First-principles data

formula  symmetry  case  functional  remark  result  experiment
Pd3Pt4Ir  I4/mmm  (100) surface, 5.8 Å film  r²SCAN  -  workfunction 5.4 eV  -
Cs3Rb2AuBiSb  R3m  -  PET-OMAD-S (machine-learned potential)  -  modulus of rigidity (Hill average) 6.81 GPa; E_VRH 17.58 GPa; highest Gamma-point phonon wavenumber of the calculated cell 159.5 1/cm; energy of mixing ΔE_mix (reference states: Cs3Rb2AuBi2 and Cs3Rb2AuSb2, both in space group R-3m) -0.132 meV atom⁻¹; Voigt-Reuss-Hill Poisson ratio ν_VRH 0.291; polycrystalline longitudinal elastic wave velocity v_l 2.070 km/s  -
ordered Ir3Te7.5Se0.5  R-3  close pair  rMS-RPBEl  doubtful: it includes the strain energy of another functional's geometry  defect pairing energy (negative when pairing is favourable) -0.004 eV  -
A15 PtNb3  -  tungsten replacing niobium, 1 in 24  GGA-PBEsol  -  substitutional energy 0.6 eV  -
Al5Cu2NiIr2  Amm2  (010) surface, 4.2 Å film  GGA-PBEsol  -  D(E) averaged from about 0.2 eV below to about 0.2 eV above E_F 0.480 states/eV per atom  -
Ni14CrNb  P4/mmm  zinc replacing nickel (site 1 of 5), 1 in 28  GGA-PBEsol  doubtful  total magnetic moment per cell 6.238 μ_B  -
Ga3Co2Sr  Cmcm  neutral cobalt self-interstitial, 24-atom cell  mBEEF  -  D(E) averaged from about 0.4 eV below to about 0.4 eV above E_F 0.509 states/eV per atom; near-E_F spin polarization -13.94 %; total magnetic moment per cell 7.897 μ_B; maximum atom-resolved spin moment 1.703 μ_B  -
RbIF  -  (101)-oriented film, about 8 Å thick (on the ordered crystal's own axes), with Cs for the outermost Rb  HISS  -  calculated min. direct gap 3.183 eV  -
CoRhW2  I4/mmm  silver replacing rhodium, 1 in 8  r²SCAN  -  lattice parameter a 3.792 Å; c-axis lattice parameter 7.715 Å; mean distance between the dopant and its 12 nearest neighbours 2.723 Å; change in cell volume per atom 0.585 %  -
MnPt2Cu6  C2/m  (100) surface, 5.3 Å film  LDA  not the ground state  net spin moment 0.5 μB/atom  -
HfCuTlS3  Cmcm  -  BEEF-vdW  -  calculated largest gap near E_F 0.918 eV; calculated HOMO-LUMO gap 0.918 eV  -
Rb2K2BeAs2  -  (11-20) film, about 8 Å thick (on the ordered crystal's own axes), with Fe for the outermost Be  GGA-PBEsol  -  ionisation energy 2.6 eV  -
HfSSe  Cm  2D slab, 1 layer  HISS+SOC  -  ionisation energy 6.6 eV  -
ordered Ba0.5Sr0.5Ga2O4  Imm2  lead replacing gallium, 1 in 8  GW (G0W0@r²SCAN)  -  calculated HOMO-LUMO gap 2.009 eV  -
SnCdP2 chalcopyrite  -  manganese replacing cadmium, 1 in 8  r²SCAN  -  total magnetic moment per cell 5 μ_B; maximum atom-resolved spin moment 4.246 μ_B  -
Ag2TcI6  R-3  Bi substituting for Tc, 1 in 4  GGA-PBEsol  -  D(E) averaged from about 0.4 eV below to about 0.4 eV above E_F 0.802 states/eV per atom  -
CdAs2  P4_12_12  (001) surface, 15.4 Å film  TASK  -  ionisation energy 4.6 eV  -
CuPd9Pt2  P4/mmm  neutral interstitial nitrogen, 48-atom cell  GGA-PBEsol  -  D(E) averaged from about 0.4 eV below to about 0.4 eV above E_F 1.406 states/eV per atom  -
zhangpeishanite (BaFCl)  -  (100) surface, 8.7 Å film  GGA-PBEsol  -  ionisation energy 6.4 eV  -
Au  R-3m  (0001) surface, 4.8 Å film  optPBE-vdW  -  γ_surf 0.8 J m⁻²  Au (Fm-3m): mean surface energy 1.4 J/m² (solid-vapor)
ordered MgSe0.5Te0.5  P4/mmm  (110) surface, 11.4 Å film  r²SCAN  -  ionisation energy 5.5 eV  -
Cu4Ni3Co  P-4m2  neutral copper-on-cobalt antisite, 32-atom cell, from the pure elements  GGA-PBEsol  -  energy of formation -0.5 eV  -
Sr3Ti2O6  I4/mmm  -  BLYP  -  D(E) averaged from about 0.4 eV below to about 0.4 eV above E_F 0.457 states/eV per atom  -
MnAg3P2O8  P-1  neutral missing phosphorus atom, 42-atom cell  HSE06  doubtful  calculated largest gap near E_F 1.403 eV; calculated HOMO-LUMO gap 1.403 eV; total magnetic moment per cell 7 μ_B; maximum atom-resolved spin moment 3.357 μ_B  -